{"compound": "Ge2N2O", "space_group": "Cmc2_1", "system": "(010)-oriented surface, 11.7 Å thick film", "method": "HSE06@PBE", "electron affinity [eV]": 4.62}
{"compound": "KCsBr2", "space_group": "R-3m", "system": "(11-20)-oriented surface, 7.5 Å thick film", "method": "PW91", "electron affinity [eV]": 1.78}
{"compound": "CoNiGeSi", "space_group": "Pmn21", "system": "(010) surface, 10.5 Å film", "method": "PBE", "remark": "doubtful: it includes the strain energy of another functional's geometry", "surface energy γ [J/m^2]": 2.03}
{"compound": "Sn2S2SeTe", "space_group": "P3m1", "system": "Bi substituting for Te, under -2% of biaxial strain in the (0001) plane (on the ordered crystal's own axes), 1 in 4", "method": "PBE+D3(BJ)", "c lattice constant [angstrom]": 12.71, "mean dopant-site bond length (CN = 3) [angstrom]": 2.981, "ΔV/V (per-atom volumes) [%]": 2.693}
{"compound": "ZnPtY2", "space_group": "P4/mmm", "system": "In replacing Zn (InZn), sublattice concentration 1/8", "method": "PBE", "substitution energy [eV]": -0.17}
{"compound": "TiZrTe2Se2", "system": "2D slab", "method": "LDA", "remark": "doubtful: it includes the strain energy of another functional's geometry", "formation energy per atom [eV/atom]": -0.91}
{"compound": "ferroelectric TaLiO3", "system": "(11-20)-oriented surface, 10.3 Å thick film", "method": "PBEsol", "ionization potential (IP) [eV]": 6.84}
{"compound": "Ga3In2P2As3", "space_group": "Cm", "system": "neutral P-on-Ga antisite (PGa) (next to 1 As and 3 P), 30 atoms per supercell, pure elements as reference", "method": "PBE+D3", "remark": "doubtful: it includes the strain energy of another functional's geometry", "defect formation enthalpy ΔH_f [eV]": 2.21}
{"compound": "Nb", "space_group": "Im-3m", "system": "(001)-oriented surface, 16.5 Å thick film", "method": "PBE", "work function [eV]": 3.56, "lab value": "work function = 4.02 eV (bcc, single crystal, (001) face)"}
{"compound": "AgLuSe2", "space_group": "P2_12_12_1", "system": "(001)-oriented surface, 20.1 Å thick film", "method": "r2SCAN", "mean distance to the closest neighbouring atom [angstrom]": 2.674, "film thickness (nucleus to nucleus) [angstrom]": 20.02, "shortest interatomic distance [angstrom]": 2.517}
{"compound": "Si2CGe", "space_group": "Pmn2_1", "system": "neutral Si-on-C antisite (SiC), supercell of 32 atoms", "method": "PBE", "average outward displacement of the defect's nearest neighbors [angstrom]": 0.301, "largest host-atom relaxation distance [angstrom]": 0.313}
{"compound": "InIr3CoFe3", "space_group": "Pmmm", "method": "PBEsol", "mass density [g/cm^3]": 14.09, "mean distance to the closest neighbouring atom [angstrom]": 2.550, "length of lattice vector a [angstrom]": 3.005, "unit-cell edge length b [angstrom]": 4.229, "c lattice constant [angstrom]": 8.509, "average distance from Ir to its 8 nearest neighbors [angstrom]": 2.608}
{"compound": "MoP", "space_group": "P-6m2", "system": "(11-20)-oriented surface, 6.4 Å thick film", "method": "PBE", "density of states N(E) averaged over approximately E_F ± 0.2 eV [states/eV per atom]": 0.758}
{"compound": "MoAlNb", "space_group": "P3m1", "method": "PBEsol", "length of lattice vector a [angstrom]": 4.504, "c lattice constant [angstrom]": 2.738, "mass density [g/cm^3]": 7.452, "mean distance to the closest neighbouring atom [angstrom]": 2.712, "shortest interatomic distance [angstrom]": 2.699}
{"compound": "α-PbF2", "system": "(001)-oriented surface, 11.7 Å thick film", "method": "PBE", "ionization potential (IP) [eV]": 6.52}
{"compound": "AlAg", "space_group": "I4_1/amd", "system": "(001)-oriented surface, 10.5 Å thick film", "method": "EAM (force field)", "surface energy γ [J/m^2]": 1.00}
{"compound": "TaSnS2", "space_group": "P63/mmc", "system": "neutral C interstitial, 32-atom cell, from the pure elements", "method": "MACE-MPA-0 (machine-learned potential)", "defect formation enthalpy ΔH_f [eV]": 2.49}
{"compound": "wurtzite CdS", "space_group": "P63mc", "system": "(10-10) surface, 18.2 Å film", "method": "SCAN", "ionization potential (IP) [eV]": 6.24, "lab value": "CdS (P63mc): ionisation energy = 7.21 eV"}
{"compound": "beta-SrSi2", "space_group": "I41/amd", "system": "(110) surface, 4.7 Å film", "method": "PBEsol", "density of states N(E) averaged over approximately E_F ± 0.2 eV [states/eV per atom]": 0.348}
{"compound": "NaLiAg6I8", "space_group": "F-43m", "method": "PET-OMAD-S (machine-learned potential)", "V/N [Å^3/atom]": 34.6}
{"compound": "Heusler MnRh2Sn", "space_group": "Fm-3m", "system": "(110) surface, 8.8 Å film", "method": "LDA", "density of states N(E) averaged over approximately E_F ± 0.2 eV [states/eV per atom]": 0.617, "DOS spin polarization near E_F [%]": 23.85, "maximum site-projected spin moment [μB]": 3.771}
{"compound": "TiHfSi4", "space_group": "Amm2", "system": "neutral vacant Si site (VSi) (next to 2 Hf, 6 Si and 2 Ti), -2.4% biaxial strain in the (010) plane of the ordered structure, 30-atom supercell, referenced to the pure elements", "method": "PBE", "defect formation enthalpy ΔH_f [eV]": 1.20}
{"compound": "In4CuAg", "space_group": "I422", "system": "neutral Ag-on-Cu antisite (AgCu), 24 atoms per supercell, pure elements as reference", "method": "PET-OMAD-S (machine-learned potential)", "defect formation enthalpy ΔH_f [eV]": -0.16}
{"compound": "MoWTe4", "space_group": "P-6m2", "system": "neutral vacant W site (VW), supercell of 24 atoms", "method": "rVV10", "average outward displacement of the defect's nearest neighbors [angstrom]": -0.062, "largest host-atom relaxation distance [angstrom]": 0.289}
{"compound": "tetragonal rutile VO2", "system": "(001)-oriented surface, 5.7 Å thick film", "method": "PBEsol", "net magnetization [Bohr magnetons per atom]": 0.33}
{"compound": "Ga2In2STe3", "space_group": "P3m1", "method": "r2SCAN+D3(BJ)", "length of lattice vector a [angstrom]": 4.084, "c lattice constant [angstrom]": 17.10}
{"compound": "wurtzite CdSe", "space_group": "P6_3mc", "system": "(11-20)-oriented surface, 6.4 Å thick film", "method": "PBE0@PBE", "electron affinity [eV]": 3.50, "lab value": "CdSe (P63mc): electron affinity = 4.95 eV (approximate value)"}
{"compound": "orthorhombic VCrO4", "system": "(110)-oriented surface, 4.6 Å thick film", "method": "PBEsol", "ionization potential (IP) [eV]": 6.55}
{"compound": "TaMo", "space_group": "Cmmm", "system": "(100) surface, 6.4 Å film", "method": "PBEsol", "density of states N(E) averaged over approximately E_F ± 0.2 eV [states/eV per atom]": 1.774}
{"compound": "NbTa2Ti2HfN6", "space_group": "Pmm2", "method": "r2SCAN", "density of states N(E) averaged over approximately E_F ± 0.4 eV [states/eV per atom]": 0.379}
{"compound": "MoTi", "space_group": "Cmmm", "method": "r2SCAN", "length of lattice vector a [angstrom]": 3.180, "unit-cell edge length b [angstrom]": 4.666, "c lattice constant [angstrom]": 4.274, "mass density [g/cm^3]": 7.532, "mean distance to the closest neighbouring atom [angstrom]": 2.663, "shortest interatomic distance [angstrom]": 2.663}
{"compound": "MgCd2Zn2S5", "space_group": "R3m", "system": "P substituting for S (site 2 of 5), 1 in 20", "method": "PBE", "remark": "doubtful: the moment doesn't fit the electron count, so bands are partly filled on this k-mesh", "total spin magnetic moment of the cell [μB]": 0.778, "maximum site-projected spin moment [μB]": 0.248}